Simulation summary

| Formula | Space group | Functional | Remark | ΔH_mix relative to LiYI4 (P2/m) and LiYBr4 (P2/m) [meV/atom] |
|---|---|---|---|---|
| Li2Y2IBr7 | Cm | HSE06+D3 | - | 3.080 |
| Li2Y2I5Br3 | Cm | LDA | doubtful: it includes the strain energy of another functional's geometry | 4.463 |